Simulation summary

We ran harmonic transition-state theory on RPBE//rev-vdW-DF2 on RhCl3* → RhCl2* + Cl* on Rh(111) precovered with 7.0 CH3/nm² (periodic surface cell of 1.01 square nanometres) (remark: the saddle has no imaginary mode on a rigid slab; may be too fast, as any rise to the separated fragments isn't counted) and found that its log10 kf(200 °C) in s⁻¹ is 6.4, its log10 kf(300 °C) in s⁻¹ is 7.4, its log10 kf(400 °C) in s⁻¹ is 8.1 and its base-10 logarithm of the reaction probability per incident gas molecule at 300 °C, if not blocked by the layer is -0.3. We ran harmonic transition-state theory on RPBE//rev-vdW-DF2 on breakdown of CNH2 already adsorbed on Al-terminated NiAl(100) into NH2* and adsorbed C and found that its log10 kf(200 °C) in s⁻¹ is 9.5, its log10 kf(300 °C) in s⁻¹ is 10.2, its log10 kf(400 °C) in s⁻¹ is 10.7 and its log10 of the backward rate constant in site⁻¹ s⁻¹ at 300 °C and unit coverages is -8.6. We ran harmonic transition-state theory on r2SCAN+rVV10//rev-vdW-DF2 on AlH(CH3)2* → Al(CH3)2* + H* on Al-precovered Al/Ir-terminated IrAl(110) (3.9 Al/nm²) (periodic surface cell of 1.02 square nanometres) (remark: the same calculation in rev-vdW-DF2 missed its lab check on clean surfaces' barriers; it may split as it lands; no saddle was found on the path) and found that its log10 kf(200 °C) in s⁻¹ is 10.5, its log10 kf(300 °C) in s⁻¹ is 11.2 and its log10 kf(400 °C) in s⁻¹ is 11.8. We ran harmonic transition-state theory on rev-vdW-DF2 on N2H4* → NH2NH* + H* on Mo(110) precovered with 7.1 CO/nm² (periodic surface cell of 1.12 square nanometres) (remark: this method missed its lab check on clean surfaces' barriers) and found that its log10 kf(200 °C) in s⁻¹ is 4.3, its log10 kf(300 °C) in s⁻¹ is 5.9, its log10 kf(400 °C) in s⁻¹ is 7.0 and its log10 of the backward rate constant in site⁻¹ s⁻¹ at 300 °C and unit coverages is -1.4. We ran harmonic transition-state theory on rev-vdW-DF2 on the reaction C2H5* → C2H4* + H* on Al-terminated Al3Ta(110) precovered with 4.3 C2H5 per nm² (1.4 nm² cell) (remark: this method missed its lab check on clean surfaces' barriers) and found that its log10 kf(200 °C) in s⁻¹ is 2.0, its log10 kf(300 °C) in s⁻¹ is 3.8, its log10 kf(400 °C) in s⁻¹ is 5.1 and its log10 of the backward rate constant in site⁻¹ s⁻¹ at 300 °C and unit coverages is 3.5. When the reaction IrO(Cp)* → IrO* + (Cp)* on Ir(211) is calculated with harmonic transition-state theory on r2SCAN+rVV10//rev-vdW-DF2 (remark: the same calculation in rev-vdW-DF2 missed its lab check on barriers; an adsorbate's ring lies on the surface, and has nearly left its metal; no saddle, as the path falls straight to the products), the log10 kf(200 °C) in s⁻¹ is 13.0, the log10 kf(300 °C) in s⁻¹ is 13.1 and the log10 kf(400 °C) in s⁻¹ is 13.1. When the reaction Si2Cl6* → 2 SiCl3* on Si-terminated PtSi(011) (axes b < a < c) precovered with 3.8 CH2CHCH2 per nm² (periodic surface cell of 1.58 square nanometres) is calculated with harmonic transition-state theory on optB88-vdW//rev-vdW-DF2 (remark: the same calculation in rev-vdW-DF2 missed its lab check on clean surfaces' barriers; the barrier may be too low, as DFT didn't follow the whole path; DFT didn't follow the whole path; may be too fast, as any rise to the separated fragments isn't counted), the log10 kf(200 °C) in s⁻¹ is 0.9, the log10 kf(300 °C) in s⁻¹ is 3.0, the log10 kf(400 °C) in s⁻¹ is 4.4 and the base-10 logarithm of the reaction probability per incident gas molecule at 300 °C, if not blocked by the layer is -6.9. We ran harmonic transition-state theory on optB88-vdW//rev-vdW-DF2 on the surface dissociation step N2H4(ad) → 2 NH2(ad) on platinum(111) (remark: the same calculation in rev-vdW-DF2 missed its lab check on barriers; only an estimate, as no saddle converged) and found that its log10 kf(200 °C) in s⁻¹ is 6.9, its log10 kf(300 °C) in s⁻¹ is 7.8, its log10 kf(400 °C) in s⁻¹ is 8.5, its log10 of the backward rate constant in site⁻¹ s⁻¹ at 300 °C and unit coverages is 3.1 and its log10 of the reactive uptake coefficient per gas-surface collision at T = 300 °C is 0.0. We ran harmonic transition-state theory on optB88-vdW//rev-vdW-DF2 on the reaction Sc(Me-amd)Cp2* → ScCp2* + Me-amd* on Al/Sc-terminated Al3Sc(111) precovered with 10.3 Sc per nm² (2.03 nm² cell, Me-amd: N,N'-dimethylacetamidinate) (remark: the same calculation in rev-vdW-DF2 missed its lab check on clean surfaces' barriers; the program warned about an electronic state; an adsorbate's ring lies on the surface, and has nearly left its metal; an adsorbed state may be short-lived; it may split as it lands; the barrier may be far too high, as the path may not begin at the reactant's lowest pose; may be too fast, as any rise to the separated fragments isn't counted) and found that its log10 kf(200 °C) in s⁻¹ is 1.9, its log10 kf(300 °C) in s⁻¹ is 3.9 and its log10 kf(400 °C) in s⁻¹ is 5.3. We ran harmonic transition-state theory on rev-vdW-DF2 on the reaction Al(C2H5)3* + RuCl4* → Al(C2H5)3Cl* + RuCl3* on Al/Ru-terminated RuAl(110) (remark: this method missed its lab check on barriers; close to its periodic image, so may depend on the cell's size; the path's real top is probably higher; only an estimate, as no saddle converged; further bonds break past the saddle) and found that its log10 of the forward rate coefficient in s⁻¹ per surface site at 200 °C, for unit coverages of the reactants is -6.7, its log10 of the forward rate coefficient in s⁻¹ per surface site at 300 °C, for unit coverages of the reactants is -3.3 and its log10 of the forward rate coefficient in s⁻¹ per surface site at 400 °C, for unit coverages of the reactants is -0.9. When the reaction Mo((CH3)3CN)2(N(CH3)2)2* → Mo((CH3)3CN)(N(CH3)2)2* + (CH3)3CN* on Si-terminated tetragonal MoSi2(112) precovered with 2.4 N(CH3)2 per nm² (1.65 nm² cell) is calculated with harmonic transition-state theory on RPBE//rev-vdW-DF2 (remark: the surface itself rearranges; the layer rearranges into a higher form than its reference, and a lower one may exist; may be too fast, as any rise to the separated fragments isn't counted; the reactant is unbound in this method, so this means little), the log10 kf(200 °C) in s⁻¹ is -15.6, the log10 kf(300 °C) in s⁻¹ is -10.8 and the log10 kf(400 °C) in s⁻¹ is -7.4. When the reaction SiH3Cl* → SiH2Cl* + H* on Si-terminated CoSi2(111) precovered with 2.7 Me-amd per nm² (1.49 nm² cell, Me-amd: N,N'-dimethylacetamidinate) is calculated with harmonic transition-state theory on optB88-vdW//rev-vdW-DF2 (remark: the same calculation in rev-vdW-DF2 missed its lab check on clean surfaces' barriers; the layer has a lower arrangement that the search missed; DFT didn't follow the whole path), the log10 kf(200 °C) in s⁻¹ is 9.6, the log10 kf(300 °C) in s⁻¹ is 10.1 and the log10 kf(400 °C) in s⁻¹ is 10.4. We ran harmonic transition-state theory on RPBE//rev-vdW-DF2 on the reaction chd* → cyclo[CH2CHCHCHCHCH]* + H* on Ru(0001) precovered with 1.3 dmpd per nm² (1.59 nm² cell, chd: 1,3-cyclohexadiene, dmpd: 2,4-dimethylpentadienyl) (remark: may be too fast, as any rise to the separated fragments isn't counted) and found that its log10 kf(200 °C) in s⁻¹ is 10.8, its log10 kf(300 °C) in s⁻¹ is 11.2 and its log10 kf(400 °C) in s⁻¹ is 11.4. When the elementary step AlH(CH3)2Cl* → AlH(CH3)Cl* + CH3* over Al/Cu-terminated CuAl2(101) (θ phase) is calculated with harmonic transition-state theory on RPBE//rev-vdW-DF2 (remark: a bond is so stretched that an adsorbate may be little more than its pieces; the barrier may be far too high, as the path may not begin at the reactant's lowest pose), the log10 kf(200 °C) in s⁻¹ is 2.7, the log10 kf(300 °C) in s⁻¹ is 4.3 and the log10 kf(400 °C) in s⁻¹ is 5.5. We ran harmonic transition-state theory on rev-vdW-DF2 on the reaction HfCp2(NH)* → HfCp2N* + H* on Hf/N-terminated HfN(100) (remark: this method missed its lab check on barriers; an adsorbate's ring lies on the surface, and has nearly left its metal) and found that its log10 kf(200 °C) in s⁻¹ is -5.1, its log10 kf(300 °C) in s⁻¹ is -2.0, its log10 kf(400 °C) in s⁻¹ is 0.2 and its log10 of the backward rate constant in site⁻¹ s⁻¹ at 300 °C and unit coverages is -0.5. When loss of one Cl atom from adsorbed Al(CH2CHCH2)Cl2 to the surface, forming Al(CH2CHCH2)Cl* and Cl*, on Al-terminated Ni2Al3(10-11) is calculated with harmonic transition-state theory on rev-vdW-DF2 (remark: this method missed its lab check on barriers), the log10 kf(200 °C) in s⁻¹ is 12.0, the log10 kf(300 °C) in s⁻¹ is 12.1, the log10 kf(400 °C) in s⁻¹ is 12.2, the log10 of the backward rate constant in site⁻¹ s⁻¹ at 300 °C and unit coverages is 8.4 and the log10 of the reactive uptake coefficient per gas-surface collision at T = 300 °C is 0.0. We ran harmonic transition-state theory on r2SCAN+rVV10//rev-vdW-DF2 on the elementary step Mo(NH3)P(PF3)3* → MoP(PF3)3* + NH3* on the Mo/N termination of β-Mo2N(001) (remark: the same calculation in rev-vdW-DF2 missed its lab check on barriers) and found that its log10 kf(200 °C) in s⁻¹ is 12.2, its log10 kf(300 °C) in s⁻¹ is 12.5 and its log10 kf(400 °C) in s⁻¹ is 12.6. We ran harmonic transition-state theory on rev-vdW-DF2 on cleavage of Ta(CH3)3Cl2* into Ta(CH3)3Cl* + Cl* on a TaSi2(10-12) slab terminated by Si and pre-covered by 6.5 CH3 per nm² (periodic surface cell of 1.53 square nanometres) (remark: this method missed its lab check on clean surfaces' barriers; the surface itself rearranges; the saddle has no imaginary mode on a rigid slab; the layer rearranges into a higher form than its reference, and a lower one may exist; may be too fast, as any rise to the separated fragments isn't counted) and found that its log10 kf(200 °C) in s⁻¹ is -11.5, its log10 kf(300 °C) in s⁻¹ is -8.2 and its log10 kf(400 °C) in s⁻¹ is -5.8. We ran harmonic transition-state theory on RPBE//rev-vdW-DF2 on the reaction SiH3N(CH3)2* → N(CH3)2* + SiH3* on Ni-terminated δ-Ni2Si(100) (axes b < a < c) precovered with 2.9 CH2CHCH2 per nm² (periodic surface cell of 1.05 square nanometres) (remark: the layer rearranges into a higher form than its reference, and a lower one may exist; it may split as it lands; the barrier may be too high, as the path starts above the reactants' lowest state; may be too fast, as any rise to the separated fragments isn't counted) and found that its log10 kf(200 °C) in s⁻¹ is -7.2, its log10 kf(300 °C) in s⁻¹ is -3.9 and its log10 kf(400 °C) in s⁻¹ is -1.6. We ran harmonic transition-state theory on optB88-vdW//rev-vdW-DF2 on the reaction Si2H6* → 2 SiH3* on Co/Si-terminated CoSi(100) precovered with 2.6 acac per nm² (1.56 nm² cell, acac: acetylacetonate) (remark: the same calculation in rev-vdW-DF2 missed its lab check on clean surfaces' barriers; the surface itself rearranges; the layer rearranges into a higher form than its reference, and a lower one may exist; it may split as it lands; the barrier may be too high, as the path starts above the reactants' lowest state) and found that its log10 kf(200 °C) in s⁻¹ is 0.1, its log10 kf(300 °C) in s⁻¹ is 2.3 and its log10 kf(400 °C) in s⁻¹ is 3.9. We ran harmonic transition-state theory on optB88-vdW//rev-vdW-DF2 on Si(CH3)2(OC(CH3)(CHC(CH3)(O)))* → acac* + Si(CH3)2* on Cu(111) (acac: acetylacetonate) (remark: the same calculation in rev-vdW-DF2 missed its lab check on barriers; no saddle was found on the path) and found that its log10 kf(200 °C) in s⁻¹ is 5.6, its log10 kf(300 °C) in s⁻¹ is 7.2, its log10 kf(400 °C) in s⁻¹ is 8.4 and its log10 of the backward rate constant in site⁻¹ s⁻¹ at 300 °C and unit coverages is 12.2. When Al(CH3)Cl2* → AlCl2* + CH3* on aluminum-terminated D0₂₃-phase ZrAl3(110) is calculated with harmonic transition-state theory on optB88-vdW//rev-vdW-DF2 (remark: the same calculation in rev-vdW-DF2 missed its lab check on barriers), the log10 kf(200 °C) in s⁻¹ is 8.7, the log10 kf(300 °C) in s⁻¹ is 9.3, the log10 kf(400 °C) in s⁻¹ is 9.7, the log10 of the backward rate constant in site⁻¹ s⁻¹ at 300 °C and unit coverages is 11.6 and the log10 of the reactive uptake coefficient per gas-surface collision at T = 300 °C is 0.0. When the reaction SiI2CH3* → SiICH3* + I* on Si-terminated ZrSi2(021) (axes c < a < b) is calculated with harmonic transition-state theory on r2SCAN+rVV10//rev-vdW-DF2 (remark: the same calculation in rev-vdW-DF2 missed its lab check on barriers), the log10 kf(200 °C) in s⁻¹ is 9.0, the log10 kf(300 °C) in s⁻¹ is 9.7, the log10 kf(400 °C) in s⁻¹ is 10.2 and the log10 of the backward rate constant in site⁻¹ s⁻¹ at 300 °C and unit coverages is 1.6. We ran harmonic transition-state theory on RPBE//rev-vdW-DF2 on the TiF4* + SiI3* → TiF3* + SiFI3* step on the (0001) surface of Ti5Si3 with mixed Si/Ti termination (remark: the program warned about an electronic state) and found that its log10 of the forward rate coefficient in s⁻¹ per surface site at 200 °C, for unit coverages of the reactants is -4.0, its log10 of the forward rate coefficient in s⁻¹ per surface site at 300 °C, for unit coverages of the reactants is -1.0, its log10 of the forward rate coefficient in s⁻¹ per surface site at 400 °C, for unit coverages of the reactants is 1.1 and its log10 of the backward rate constant in site⁻¹ s⁻¹ at 300 °C and unit coverages is 10.8.